Pt2SSeTe2 in Pm, -2% biaxial strain in the (001) plane by r2SCAN+rVV10 -> average volume per atom 21.4 A^3/atom
SnSiO4 in R-3m, at 8 GPa by r2SCAN meta-GGA -> average volume per atom 21.0 A^3/atom